First-principles data

When the I5K3Na2 (100) surface in Immm (9.5 Å slab) is calculated with GGA-PBEsol, the ionisation energy is 5.5 eV.